Computed values

* interstitial Pt in amorphous InGaZnO4, charge +2, mean over cells' lowest sites: r2SCAN (remark: this method missed its lab check; a learned potential made the glass) distance from Pt to its nearest atom 2.01 Å